Simulation summary

When a (110) slab of CoNi4 (space group No. 87) (t_film = 3.9 Å) is calculated with HSE (remark: doubtful: it includes the strain energy of another functional's geometry), the surface energy is 1.91 J/m². When a (100) slab of CeIrGe3 (space group No. 107) (t_film = 4.4 Å) is calculated with PET-OMat-S (machine-learned potential), the surface energy is 0.78 J/m². When a (110) slab of CaY4Rh5 (space group No. 123) (t_film = 9.6 Å) is calculated with optB88-vdW (remark: doubtful: it includes the strain energy of another functional's geometry), the surface energy is 1.46 J/m². We ran r²SCAN on a (010) slab of Sr3Mg2Al4 (space group No. 12) (t_film = 9.6 Å) (remark: doubtful: it includes the strain energy of another functional's geometry) and found that its surface energy is 0.73 J/m².